Computed values

- Cs2PbZn2Te4 (space group C2/m): DFT (PBEsol) lowest optical phonon at the zone centre (negative if imaginary) 36.27 cm⁻¹
- ordered MgSi0.5Ge0.5As2 (space group I-4): r2SCAN meta-GGA mean electron effective mass 0.53 electron masses
- SrLa2S2F4 (space group I4/mmm): BLYP calculated band gap 1.99 eV
- fluorite-type PtSn2, under biaxial strain of -1% in the (111) plane: OFR2 density of states within about 0.2 eV of the Fermi level 0.336 states/eV per atom, mean Fermi velocity 8.699 10⁵ m/s, energy relative to the unstrained cell 1.715 meV/atom, mean in-plane stress, positive in tension -0.981 GPa
- NaBeP (space group P-6m2): DFT (PBEsol) (remark: without LO-TO splitting) highest zone-center phonon frequency 662 cm⁻¹
- ordered ZnSe0.5Te0.5 (space group Pmn2_1): PET-OMAD-S (machine-learned potential) volume 25.1 Å³ per atom
- MnRe3Ga4Si4 (space group I4mm), uniaxial [110] strain of +3%, laterally clamped: DFT (PBEsol) (remark: without LO-TO splitting) highest zone-center phonon frequency 432 cm⁻¹
- ZrS2 (space group P6_3mc), [0001] axis strained uniaxially by +3.6%: DD-r2SCANH calculated smallest direct gap 2.674 eV